The reaction [C6H5N]H* + Ru(EtCp)2 → [C6H5N]Ru(EtCp)* + EtCpH (Ru(EtCp)2 = bis(ethylcyclopentadienyl)ruthenium) at a full inhibitor layer of aniline (bound by aniline → C6H6N* + H*; 1.7 per nm²) on amorphous HfO₂ with no terminating surface groups (1.19 nm² periodic slab, gas held at 10 Pa) was studied in transition-state theory on ωB97M-V//r²SCAN+rVV10 (remark: not checked against measurements; crowded by its periodic images; one patch of a glass that a learned potential made; with estimated vibrations), where its common logarithm of the net per-site reaction rate in s⁻¹ at 150 °C, competition from other reactions ignored equals -33.3, its common logarithm of the net per-site reaction rate in s⁻¹ at 250 °C, competition from other reactions ignored equals -27.0 and its common logarithm of the net per-site reaction rate in s⁻¹ at 350 °C, competition from other reactions ignored equals -22.7.

Within transition-state theory on rev-vdW-DF2//r²SCAN+rVV10, the reaction HfCp(NMe2)3 → Hf(C5H5)(NMe2)2* + NMe2* (HfCp(NMe2)3 = (cyclopentadienyl)tris(dimethylamido)hafnium) at a full inhibitor layer of butyltrihydroxysilane (bound by Si(nBu)(OH)3 → SiC4H11O3* + ½ H2; 5.1 per nm²), less one molecule per cell, on bare Ru(0001) slab (1.57 nm² periodic slab, gas held at 10 Pa) (remark: not checked against measurements; from a constrained structure, not a true saddle; the final products' energy is unknown; the reference layer relaxed to a lower form; with estimated vibrations) is found to have a common logarithm of the net per-site reaction rate in s⁻¹ at 150 °C, competition from other reactions ignored of -63.4, a common logarithm of the net per-site reaction rate in s⁻¹ at 250 °C, competition from other reactions ignored of -52.6 and a common logarithm of the net per-site reaction rate in s⁻¹ at 350 °C, competition from other reactions ignored of -45.3.